Within HSE06, W<sub>6</sub>Mo<sub>3</sub>Cr<sub>3</sub>C<sub>7</sub>N<sub>5</sub> in P1 (+1% biaxial strain in the (001) plane) is found to have a volume of 10 Å³/atom.

Zn3SnHg2S6 in P1 (-2.4% uniaxial strain along [100]) was studied in r2SCAN, where its volume equals 23 Å³/atom.